Within r2SCAN, a Zn atom (bonded to 4 O; 3.63 Å from the defect) at an O vacancy holding two H (charge 0; as two H on metals; the missing O was bonded to 1 Ga and 3 Zn; nearest metals Ga at 1.6 Å, Zn at 2.1 Å, Zn at 2.2 Å, Zn at 3.0 Å and Zn at 3.5 Å) in amorphous GaZnO_x (Ga/Zn = 1/5) (remark: not checked against measurements; a learned potential made the glass; includes a lasting rearrangement of the glass; with the core hole its sign may differ) is found to have a Zn 1s BE shift (initial state only) vs. mean Zn BE of the defect-free film of -0.12 eV and a Zn 1s binding energy shift without final-state effects, relative to the same atom in the absence of the defect of 0.08 eV. Within r2SCAN, Be-doped polar orthorhombic ZrO2 (Pca2₁) with Be on 3.12% of cation sites and charge-compensating vacancies on 1.56% of O sites (coherent with the (001) plane of the polar phase at 0% biaxial strain, in its own most stable orientation, one SQS supercell (Zr31BeO63)) (remark: not checked against measurements) is found to have a relative energy with respect to the ferroelectric Pca2_1 film of 0.1 meV per formula unit. Within PBEsol ΔSCF on r²SCAN+rVV10 geometries, a surface O atom (bonded to Ti, and to Mg of the adsorbate; 0.3 Å below the adsorbate-free surface's top heavy atom) beside the adsorbed product of the step O-H* + MgCp2 → O-Mg(C5H5)* + CpH on hydroxylated anatase TiO2(001), with 4.7 terminal OH per nm² (coverage 0.78 per nm²) (remark: its lab check passed, but had no case like this; the real surface's full reconstruction is left out; the product may have lower forms) is found to have an O 1s core ionization energy (relative to the vacuum level of the surface with no adsorbate, calibrated using one experimental peak) of 535.19 eV and an O 1s BE shift from the substrate signal of -0.49 eV. A surface Al atom (bonded to 3 O, and to N of the adsorbate; 0.4 Å above the adsorbate-free surface's top heavy atom) beside intact adsorbed NH on bare, unpassivated (0001) surface of the α polymorph of Al2O3 (adsorbate coverage of 0.73 per nm²) was studied in HSE06 ΔSCF on r²SCAN+rVV10 geometries (remark: its calibration, in a metal, may not carry over), where its Al 2p3/2 core ionization energy (relative to the vacuum level of the surface with no adsorbate, calibrated using one experimental peak) equals 78.61 eV. An N atom (bonded to 2 C and Si, and to Si of the surface) of intact adsorbed SiH(NMe2)3 on dried amorphous SiO2 substrate with exposed, strained silicon sites and 1.4 × 10¹⁴ free OH groups per cm² (adsorbate coverage of 0.69 per nm²) was studied in PBEsol ΔSCF on r²SCAN+rVV10 geometries (remark: not checked against measurements; one small patch, and a learned potential made the glass; the surface is metastable, as it has a lower form; at best metastable, as a reacted form is lower), where its N 1s binding energy shift with respect to N bound to 2 C and one Si in gaseous tris(dimethylamino)silane equals 2.36 eV. aqueous-phase rupture of the Ge–Si linkage in Ge(OH)3-SiH3, a cluster mimicking SiGe, by OH⁻ in the presence of N(CH3)4⁺ (3 extra explicit H2O, [preassociated etchant] = 1 M, associative mechanism) was studied in ωB97M-V/SMD//B3LYP-D4 (remark: this method missed its lab check), where its reactant-complex free energy at 25 °C, referenced to the free reactants equals -8.1 kJ/mol, its Gibbs free energy change at 25 °C from the separated reactants to transition state 1 (Ge-O bond-forming step) equals 21.4 kJ/mol, its Gibbs free energy at 25 °C of adduct intermediate Int1 referenced to the infinitely separated reactants equals -0.6 kJ/mol, its Gibbs free energy change ΔG on going from the separated reactants to the second TS (Ge–Si scission) at 25 °C equals 72.6 kJ/mol, its Gibbs free energy change at 25 °C from the separated reactants to the second intermediate, with the bond broken and a new group bonded to the central atom equals 67.1 kJ/mol and its Gibbs free energy of TS3 (H transfer) relative to the separated reactants at 25 °C equals 72.8 kJ/mol. Within r²SCAN+rVV10//rev-vdW-DF2, Cp adsorbed on Si-terminated HfSi(210) (axes b < c < a) (remark: the same calculation in rev-vdW-DF2 missed its lab check) is found to have a ΔE_form (ref. CH4(g) and H2(g)) of 5.13 eV. the SiHCl2–Cl bond-breaking step SiHCl3* → SiHCl2* + Cl* on Si-terminated t-WSi2(112) with 4.0 N(CH3)2 nm⁻² preadsorbed (1.24 nm² of surface per periodic cell) was studied in optB88-vdW//rev-vdW-DF2 (remark: not checked against measurements), where its ΔE_rxn (species adsorbed separately) equals -0.71 eV. A knocked-on tungsten atom in tungsten disulfide (WS2) (2H polytype, bonded to 6 S, 150-atom supercell at 0 K, r2SCAN+rVV10 lattice, recoil along [-1 0.52 0.48 0.11], 36° off a bond direction, passing 0.9 Å from the W atom 3.0 Å ahead) was studied in r²SCAN molecular dynamics (remark: not checked against measurements; run without spin, though a magnetic state lies lower), where its stored defect energy after relaxation (35.7 eV PKA) equals 8.28 eV. the reaction TiCpCl3* → TiCpCl2* + Cl* on Al-terminated γ-TiAl(110) precovered with 3.7 CH3CH(CH2)CH3 per nm² (1.37 nm² of surface per periodic cell) was studied in rev-vdW-DF2 (remark: this method missed its lab check on clean surfaces' barriers; the barrier may be too high, as the path starts above the reactants' lowest state; the surface itself rearranges; the layer rearranges into a higher form than its reference, and a lower one may exist; may include a further rebuilding of the surface), where its transition-state energy relative to the gas-phase reactant equals 0.26 eV. Pt on Ru's site in amorphous Ru37Ta37N26 (mean over sites) was studied in RPBE on r²SCAN geometries (remark: not checked against measurements; a learned potential made the glass; only 1 site gave a value; sites were chosen for an easy hop of the host's atom), where its E_bind to an adjacent Ru vacancy (> 0 for attraction) equals 0.10 eV and its excess activation energy of vacancy-mediated hopping over Ru's own (hop barrier difference less vacancy binding) equals -0.51 eV. Within binary-encounter-Bethe (BEB) theory on G0W0 levels//ωB97X-D3(BJ), gaseous AlMe(OH)2 (name: dihydroxo(methyl)aluminium) (remark: not checked against measurements) is found to have a peak position of the electron-impact ionization cross section of 79 eV. the gas-phase dissociative electron attachment e⁻ + TaFCl4 → TaCl4 + F⁻ was studied in CCSD(T)//ωB97X-D3(BJ) (remark: not checked against measurements), where its thermodynamic threshold (T = 0 K) equals 2.02 eV. Within r2SCAN, diffusion of the interstitial H in bulk tetragonal MoSi2 (remark: this method missed its lab check) is found to have a migration energy barrier of 0.36 eV. An O atom (bonded to 1 In, 1 Ga and 1 Zn; 2.96 Å from the defect) at interstitial H (charge +1; as a hydroxyl; nearest metals Ga at 2.4 Å, Zn at 2.4 Å, Ga at 2.9 Å, Zn at 3.0 Å and In at 3.3 Å) in amorphous In-Ga-Zn oxide (In:Ga:Zn = 2:1:2) was studied in r2SCAN (remark: not checked against measurements; a learned potential made the glass; without the cell's charged background, about 0.2 eV higher per unit of positive charge; with the core hole its sign may differ), where its O 1s BE shift (initial state only) vs. mean O BE of the defect-free film equals 0.12 eV and its O 1s binding energy shift without final-state effects, relative to the same atom in the absence of the defect equals 0.04 eV. TMI on a clean Au(111) surface (coverage 0.86 per nm², reacted: split into InC2H6 (on Au) and CH3 (on Au), 1 In-C bond opened) was studied in rev-vdW-DF2 (remark: the same calculation in r2SCAN+rVV10 missed its lab check; the real surface's reconstruction is left out; other products may be lower), where its energy of reactive adsorption from the gas phase, negative for exothermic adsorption equals -1.32 eV. A defect pair of sulfur replacing phosphorus and nitrogen replacing phosphorus in zinc-blende indium phosphide (charge +1, Cs symmetry, local vibrational mode: the 3rd highest of 3) was studied in r2SCAN, where its ω_harm equals 417 cm-1, its harmonic vibrational frequency (64-site supercell, single k-point) equals 414 cm-1 and its harmonic LVM frequency (defect nitrogen as ¹⁵N instead of ¹⁴N) equals 404 cm-1. Within r2SCAN, an O atom (bonded to 3 In; 3.60 Å from the defect) at an O vacancy holding one H (charge +1; as H on metal; the missing O was bonded to 1 In, 1 Ga and 1 Zn; nearest metals Ga at 1.8 Å, Zn at 2.0 Å, In at 2.2 Å, In at 3.3 Å and In at 3.7 Å) in amorphous In-Ga-Zn-O (In:Ga:Zn = 10:1:1) (remark: not checked against measurements; a learned potential made the glass; the structure isn't a minimum in HSE06; without the cell's charged background, about 0.2 eV higher per unit of positive charge; with the core hole its sign may differ) is found to have an O 1s BE shift (initial state only) vs. mean O BE of the defect-free film of -0.34 eV and an O 1s binding energy shift without final-state effects, relative to the same atom in the absence of the defect of 0.11 eV. The V_Ru–Br complex in cubic ruthenium aluminide (RuAl) [Pm-3m] (Br coordinated by 8 Al and 6 Ru) was studied in r2SCAN (remark: not checked against measurements; the small cell strains the interstitial, raising its energy), where its vacancy trapping energy of interstitial bromine neglecting zero-point energy (positive when trapping is favorable) equals 5.20 eV and its Eb of interstitial Br to the vacancy (with ZPE, Eb > 0 for attraction) equals 5.23 eV. Within DD-r²SCAN, a defect pair of a vacant oxygen site and nitrogen replacing oxygen in baddeleyite-type hafnium oxide (on O bonded to 3 Hf at 2.08 Å on average and O bonded to 3 Hf at 2.08 Å on average, magnetization 0 μB per cell at charge +3 and 1 μB per cell at charge +2, not the lowest-energy form at charge +2) (remark: one charge is never the lowest (negative U); such values missed their lab check) is found to have a Franck–Condon relaxation energy in charge state +3 after a vertical transition from charge state +2 of 1.28 eV, a dimensionless Huang–Rhys coupling constant S for the defect relaxing in charge state +3 from its charge +2 geometry of 43, a ħω_eff, charge state q = +3, along the +3/+2 configuration coordinate of 25 meV, a Franck–Condon relaxation energy in charge state +2 after a vertical transition from charge state +3 of 1.25 eV, a dimensionless Huang–Rhys coupling constant S for the defect relaxing in charge state +2 from its charge +3 geometry of 41 and a ħω_eff, charge state q = +2, along the +3/+2 configuration coordinate of 26 meV. Within harmonic transition-state theory on rev-vdW-DF2, the transfer of one chlorine atom from RhCl3* to the surface, leaving RhCl2*, on Al/Rh-terminated RhAl(110) with Rh preadsorbed at an areal density of 15.8 nm⁻² (1.01 nm² of surface per periodic cell) (remark: this method missed its lab check on clean surfaces' barriers; the surface itself rearranges; it may split as it lands; may be too fast, as any rise to the separated fragments isn't counted) is found to have a log10 of the rate constant of the forward reaction in s⁻¹ at 200 °C of 10.7, a log10 of the rate constant of the forward reaction in s⁻¹ at 300 °C of 11.1 and a log10 of the rate constant of the forward reaction in s⁻¹ at 400 °C of 11.3. Within r²SCAN with HSE06 band edges, interstitial boron in luzonite Ga0.75Al0.25As [P-43m] (chemically ordered alloy, elemental reservoirs (Δμi = 0 for all species)) (remark: a lower state may be missing; not checked against measurements) is found to have a defect formation energy E^f for a mid-gap Fermi level of 3.97 eV and an equilibrium charge state for a mid-gap Fermi level of 1 e. Within r²SCAN molecular dynamics, the recoil ejection of Pt from the surface of clean (110)-oriented platinum surface (outward impulse perpendicular to the surface on the uppermost Pt atom with 7 Pt–Pt bonds to the slab, recoil energy 6.973 eV, 0 K cell of area 0.87 nm², single simulation) is found to have an elevation of Pt relative to its starting height at an elapsed time of 22.17 fs of 0.57 angstrom, an elevation of Pt relative to its starting height at an elapsed time of 41.23 fs of 1.01 angstrom, an elevation of Pt relative to its starting height at an elapsed time of 67.28 fs of 1.55 angstrom, an elevation of Pt relative to its starting height at an elapsed time of 98.28 fs of 2.08 angstrom, an elevation of Pt relative to its starting height at an elapsed time of 128.06 fs of 2.50 angstrom and an elevation of Pt relative to its starting height at an elapsed time of 176.06 fs of 3.04 angstrom. Within rev-vdW-DF2, ScI3 adsorbed on Al/Sc-terminated Al3Sc(111) precovered with 10.3 H per nm² (1.16 nm² cell) (remark: this method missed its lab check on clean surfaces) is found to have an Ead (negative = bound) of -2.80 eV and an adsorption energy difference from the bare surface (positive if weaker) of 0.80 eV.